Computed values

Compound, System, Functional, Remark, "Infrared intensity I⊥ (per cell, field perpendicular to the surface plane) [km/mol]"
(101) surface of α-cristobalite SiO2 with 4.9 Q³ silanols/nm², "band of the Si-O stretch of O bonded to La and Si (the higher in wavenumber of 2 such; one mode per cell) at the reacting site before the step La-O-H* + HfCl4 → La-O-HfCl3* + HCl (earlier: LaCp3 binds at O-H and loses Cp as CpH, then H2O replaces the grafted group's Cp with OH, releasing CpH (twice)), cell covering 1.6 square nanometres", rev-vdW-DF2, "not checked against measurements; other bonds also changed, which the equation doesn't show", 450